When the (100) surface of In3BiTe4 [I4/mmm] (9.4 Å film) is calculated with r2SCAN, the average nearest-neighbour interatomic distance is 3.106 Å, the geometric slab thickness excluding atomic radii is 6.306 Å and the closest atom–atom distance is 3.029 Å.
We ran r2SCAN+rVV10 on an ultrathin sheet of MgSnO$_{2}$ [Pmm2] (2-layer-thick film) and found that its average nearest-neighbour interatomic distance is 2.040 Å, its vertical distance between the top and bottom atoms is 6.966 Å and its average layer-to-layer distance is 4.682 Å.
When a (0 1 0)-oriented CoFe surface [Cmme] (4.0 Å slab) is calculated with PBEsol, the average nearest-neighbour interatomic distance is 2.356 Å, the geometric slab thickness excluding atomic radii is 1.966 Å and the closest atom–atom distance is 2.313 Å.
We ran PBEsol on a (10$\bar{1}$0)-oriented film of Ti$_{4}$Ir$_{3}$ (thickness ≈ 13 Å, Hf substituted for the outermost Ti) and found that its average nearest-neighbour interatomic distance is 2.536 Å, its vertical distance between the top and bottom atoms is 12.69 Å and its nearest-neighbour separation between a substitutional atom and the host film is 2.604 Å.